First-principles data

| Crystal | Symmetry | Case | Theory | Remark | Result |
|---|---|---|---|---|---|
| La2Pd3Ag6 | P-62m | - | r2SCAN | - | electrons per atom (filled shells, La 5d) 1.9; band centre from the Fermi level (filled shells, La 5d) -2.39 eV; electrons per atom (filled shells, La 4f) 0.2; band centre from the Fermi level (filled shells, La 4f) -2.09 eV; electrons per atom (filled shells, Pd 4d) 9.4; band centre from the Fermi level (filled shells, Pd 4d) -2.71 eV |
| orthorhombic Sr$_{4}$InSnN$_{2}$ | Amm2, #38 | - | r²SCAN+rVV10 | - | mean interband ε2 from 800 to 2500 nm 11 |
| monoclinic PdAuZn$_{4}$ | C2/m, #12 | - | r2SCAN | - | shear modulus 26.0 GPa; Young's modulus 73.2 GPa; Poisson ratio 0.40; density 10.8 g/cm³; hydrostatic bulk modulus 127 GPa; universal anisotropy index 12 |
| C13H11ClF2N2O3 | P-1 | - | r²SCAN+rVV10 | - | volume 9.9 Å³/atom |
| monoclinic NaTl$_{2}$NpCl$_{6}$ | C2/m, #12 | - | r²SCAN+rVV10 | - | energy of formation -1.89 eV/atom |
| cubic La$_{2}$Y$_{2}$Rh$_{3}$ | I2$_{1}$3, #199 | - | r2SCAN | metallic, and in good metals electrons carry most of the heat | electronic thermal conductivity by Wiedemann Franz at 300 K 5.6 W/(m K); bulk over shear modulus 2.70; longitudinal sound speed 3.65 km/s; transverse sound speed 1.82 km/s; mean sound speed 2.04 km/s; Debye temperature 210 K; minimum lattice thermal conductivity 0.48 W/(m K) |
| monoclinic YCuSnTe$_{3}$ | P2$_{1}$/m, #11 | - | r²SCAN+rVV10 | - | mean Bader charge (Y) 1.81 e; mean Bader charge (Cu) 0.17 e; mean Bader charge (Sn) 0.84 e; mean Bader charge (Te) -0.94 e |
| NdWO4Cl | C2/m | - | r2SCAN | - | electrons per atom (filled shells, Nd 5d) 1.1; band centre from the valence band top (filled shells, Nd 5d) -3.00 eV; electrons per atom (filled shells, W 5d) 3.1; band centre from the valence band top (filled shells, W 5d) -4.31 eV; electrons per atom (filled shells, O 2p) 4.8; band centre from the valence band top (filled shells, O 2p) -2.77 eV |
| triclinic MoO(SO$_{4}$) | P-1, #2 | - | r²SCAN+U | - | shear modulus 48.2 GPa; Young's modulus 116 GPa; Poisson ratio 0.21; density 3.93 g/cm³; hydrostatic bulk modulus 45.3 GPa; universal anisotropy index 4.3 |
| monoclinic Sr$_{2}$CdSnCl$_{8}$ | P2/m, #10 | tin-119 Mössbauer spectra | r²SCAN+rVV10 | - | isomer shift against CaSnO3 or SnO2 (Sn) 4.38 mm/s; quadrupole splitting (Sn) -0.35 mm/s; field gradient Vzz (Sn) 4.18 ×10²¹ V/m²; field gradient's asymmetry (Sn) 0.04 |
| monoclinic YPS$_{4}$ (yttrium thiophosphate) | P2$_{1}$/c, #14 | - | r²SCAN+rVV10 | - | gap slope with pressure -28.9 meV/GPa; computed gap slope with log volume 0.61 eV; computed least direct gap slope with log volume 0.61 eV; hydrostatic bulk modulus 21.1 GPa |
| Ba3CaRe2N6 | P-3m1 | - | r2SCAN | - | mean Bader charge (Ba) 1.49 e; mean Bader charge (Ca) 1.55 e; mean Bader charge (Re) 1.35 e; mean Bader charge (N) -1.46 e |
| SrCaCu2O4 | Amm2 | - | r2SCAN | - | mean electron mass 3.10 m_e |
| Ag4ZnAl3 | I4/mmm | - | r2SCAN | - | field gradient Vzz (Ag) 0.48 ×10²¹ V/m²; field gradient's asymmetry (Ag) 0.31; field gradient Vzz (Zn) 0.34 ×10²¹ V/m²; field gradient's asymmetry (Zn) 0.16; quadrupole coupling size (Zn) 0.999 MHz; highest NQR line (Zn) 0.298 MHz |
| trigonal CdMnSnCl$_{6}$ | P-31c, #163 | - | r²SCAN+U+rVV10 shifted to the HSE06 gap | - | refractive index at 589 nm (across c) 2.07; refractive index at 589 nm (along c) 2.06 |
| trigonal YMgCu$_{2}$Ge$_{2}$ | P-3m1, #164 | - | r2SCAN | - | shear modulus 57.9 GPa; Young's modulus 144 GPa; Poisson ratio 0.24; density 6.23 g/cm³; hydrostatic bulk modulus 89.4 GPa; universal anisotropy index 0.62 |